Relaxed structures from a DFT study of a free-standing (100) film of 8 cation layers cut from tetragonal (P42/nmc) HfO2; indexed on a 3.6 × 3.6 × 5.2 Å cell, at +1.5% biaxial strain, bare

They can include metastable forms, forms that only their symmetry keeps from distorting, and reference structures, such as a clean host or a free molecule. Many lattices were held, and may come from another functional. Learned potentials proposed many of the starting structures, and made any amorphous part.

A film (16 Hf and 32 O atoms), relaxed in r2SCAN+rVV10:
48
Lattice="5.2344 0 0 0 7.2375 0 0 0 27.7" pbc="T T F"
O 2.808 5.194 7.022
O 1.408 1.646 7.579
O 3.972 2.037 7.662
O 0.381 5.871 7.723
Hf 2.55 3.416 7.803
Hf 2.031 6.927 7.808
Hf 5.185 1.927 9.19
O 1.062 3.65 9.26
O 3.392 6.858 9.316
O 3.672 3.854 9.485
O 0.893 0.117 9.649
Hf 5.052 5.501 9.561
O 4.08 1.744 10.981
O 1.377 5.361 11.108
Hf 2.485 0.073 11.211
O 1.487 1.95 11.272
Hf 2.545 3.665 11.252
O 3.947 5.578 11.432
Hf 5.119 1.762 12.84
O 0.891 7.224 12.763
O 3.44 0.385 12.984
O 3.705 3.539 12.962
O 1.054 3.651 13.031
Hf 0.039 5.408 12.955
O 1.539 1.787 14.669
Hf 2.56 3.54 14.685
O 4.325 5.81 14.658
O 4.162 1.761 14.837
O 1.678 5.448 14.773
Hf 2.74 0.015 14.905
O 3.873 3.864 16.241
Hf 0.122 1.862 16.431
O 1.144 0.122 16.461
O 1.254 3.576 16.513
Hf 0.101 5.492 16.484
O 3.791 7.099 16.74
O 1.715 5.528 18.028
Hf 2.809 3.701 18.101
O 4.159 2.043 18.166
O 1.535 1.873 18.415
O 4.49 5.006 18.381
Hf 2.626 0.13 18.48
Hf 0.028 1.601 19.863
Hf 0.611 5.09 19.887
O 3.819 0.256 20.017
O 2.277 4.075 19.958
O 1.162 7.075 20.076
O 5.069 3.367 20.678

A film (16 Hf and 32 O atoms), relaxed in r2SCAN+rVV10:
48
Lattice="5.2344 0 0 0 7.2375 0 0 0 27.6" pbc="T T F"
O 2.707 5.147 6.995
O 1.384 1.614 7.599
O 3.961 2.037 7.665
O 0.265 5.867 7.719
Hf 2.515 3.381 7.811
Hf 1.938 6.872 7.789
Hf 5.156 1.91 9.201
O 1.007 3.653 9.245
O 3.291 6.79 9.295
O 3.62 3.831 9.511
Hf 4.969 5.484 9.572
O 0.836 0.071 9.658
O 3.973 1.651 10.935
Hf 2.443 0.046 11.194
O 1.375 1.919 11.217
O 1.292 5.329 11.155
Hf 2.447 3.622 11.252
O 3.902 5.668 11.442
Hf 5.037 1.809 12.797
O 3.675 3.529 12.822
O 0.869 7.224 12.878
O 3.444 0.409 13.02
Hf 0.015 5.309 12.958
O 1.065 3.562 13.057
O 4.032 5.369 14.619
O 1.444 5.462 14.667
Hf 2.554 7.157 14.726
O 4.33 2.186 14.762
O 1.685 1.72 14.917
Hf 2.633 3.571 14.869
O 3.89 0.083 16.249
O 0.973 3.659 16.28
Hf 5.19 5.377 16.349
Hf 0.171 1.756 16.445
O 1.248 7.094 16.643
O 3.625 3.88 16.69
O 1.686 1.92 18.07
Hf 2.788 7.228 18.129
O 4.28 1.657 18.319
O 4.49 5.924 18.269
O 1.903 5.258 18.497
Hf 2.998 3.517 18.731
Hf 0.503 1.753 19.845
O 1.809 0.104 19.863
O 4.654 3.784 19.894
Hf 0.385 5.693 19.874
O 1.897 3.118 20.353
O 4.741 0.072 20.605

A film (16 Hf and 32 O atoms), relaxed in r2SCAN+rVV10:
48
Lattice="5.2344 0 0 0 7.2375 0 0 0 27.2" pbc="T T F"
O 2.788 5.446 7.017
O 0.349 1.219 7.218
O 2.828 1.925 7.696
Hf 1.878 3.837 7.731
O 0.462 5.482 7.71
Hf 1.759 7.122 7.75
Hf 4.497 1.637 8.833
O 0.303 3.401 9.051
O 3.216 7.035 9.276
O 2.963 4.083 9.351
Hf 4.684 5.365 9.43
O 0.577 0.04 9.519
O 3.848 2.013 10.87
O 1.019 5.233 10.96
O 1.312 1.801 11.245
Hf 2.111 7.141 11.172
Hf 2.316 3.532 11.304
O 3.631 5.465 11.34
Hf 4.892 1.757 12.604
O 0.588 7.13 12.668
Hf 5.014 5.275 12.805
O 3.222 0.307 12.86
O 0.837 3.564 12.921
O 3.498 3.52 12.975
O 1.612 5.496 14.616
O 4.14 5.507 14.647
O 4.322 1.708 14.652
O 1.759 1.852 14.806
Hf 2.758 0.072 14.883
Hf 2.652 3.69 14.901
Hf 0.181 5.512 16.234
Hf 0.239 1.833 16.251
O 1.24 0.015 16.405
O 1.156 3.705 16.383
O 3.87 3.649 16.53
O 3.938 0.009 16.581
O 4.918 1.853 18.28
O 4.939 5.446 18.265
O 2.406 1.843 18.382
O 2.432 5.461 18.421
Hf 3.529 0.034 18.671
Hf 3.538 3.65 18.658
Hf 0.99 1.846 19.801
Hf 0.982 5.456 19.803
O 4.922 0.02 20.115
O 4.924 3.661 20.123
O 2.105 0.046 20.183
O 2.114 3.639 20.175

A film (16 Hf and 32 O atoms), relaxed in r2SCAN+rVV10:
48
Lattice="5.2344 0 0 0 7.2375 0 0 0 27.8" pbc="T T F"
O 3.195 5.773 6.996
O 0.745 2.884 7.175
Hf 2.33 0.082 7.847
O 3.226 1.975 7.75
Hf 2.242 4.074 7.754
O 0.943 5.654 7.898
Hf 4.962 2.366 8.783
O 0.642 0.58 8.981
O 3.774 4.187 9.195
O 3.369 7.016 9.514
O 1.216 3.744 9.623
Hf 5.109 5.817 9.556
O 4.16 2.227 10.813
O 1.209 6.04 11.047
Hf 2.712 3.689 11.143
Hf 2.772 0.093 11.487
O 1.715 1.795 11.483
O 3.933 5.375 11.51
Hf 0.045 2.145 12.607
O 4.438 0.316 12.672
O 1.223 3.969 12.68
Hf 0.166 5.691 13.046
O 3.698 3.347 13.122
O 1.792 6.942 13.302
O 0.816 2.11 14.498
O 4.145 5.705 14.678
Hf 2.442 3.36 14.754
O 3.405 1.498 15.127
O 1.385 5.083 15.12
Hf 2.563 6.907 15.192
O 0.894 0.019 16.317
Hf 5.071 1.72 16.313
O 3.91 3.677 16.29
Hf 5.131 5.363 16.657
O 1.399 3.011 16.753
O 3.684 6.827 16.987
Hf 2.734 3.235 18.243
O 1.392 5.308 18.176
O 4.474 2.036 18.286
O 4.069 4.866 18.605
O 1.966 1.235 18.819
Hf 2.881 6.687 19.016
O 1.665 3.399 19.902
Hf 0.278 1.734 19.953
Hf 0.367 4.979 20.045
O 4.617 7.077 20.049
O 1.864 6.169 20.625
O 4.648 3.28 20.804

A film (16 Hf and 32 O atoms), relaxed in r2SCAN+rVV10:
48
Lattice="5.2344 0 0 0 7.2375 0 0 0 27.6" pbc="T T F"
O 3.034 5.477 7.006
O 0.658 1.297 7.266
O 3.132 1.958 7.727
Hf 2.16 3.863 7.747
O 0.736 5.508 7.758
Hf 2.044 7.156 7.773
Hf 4.788 1.687 8.885
O 0.65 3.431 9.146
O 3.501 7.062 9.294
O 3.292 4.103 9.351
O 0.861 0.087 9.547
Hf 4.995 5.406 9.501
O 4.136 2.027 10.92
O 1.308 5.28 10.997
Hf 2.388 7.171 11.183
O 1.574 1.829 11.321
Hf 2.568 3.555 11.26
O 3.912 5.507 11.37
Hf 5.139 1.752 12.712
O 0.864 7.149 12.726
O 3.451 0.339 12.867
Hf 0.006 5.338 12.91
O 1.084 3.613 12.952
O 3.739 3.561 12.966
O 4.332 5.761 14.645
O 4.253 1.723 14.71
O 1.625 1.788 14.667
Hf 2.613 3.535 14.669
O 1.703 5.379 14.709
Hf 2.788 0.018 14.855
O 3.921 3.797 16.213
O 1.143 7.236 16.245
Hf 0.167 1.731 16.335
Hf 0.185 5.435 16.416
O 1.3 3.531 16.546
O 3.855 0.058 16.678
Hf 2.855 3.609 18.043
O 1.736 5.523 18.037
O 4.537 2.285 18.209
O 1.939 1.611 18.34
O 4.348 5.23 18.331
Hf 3.072 7.116 18.683
O 4.72 0.15 19.848
Hf 0.454 2.047 19.807
O 1.891 3.677 19.798
Hf 0.586 5.333 19.82
O 1.962 6.74 20.304
O 4.843 3.645 20.594
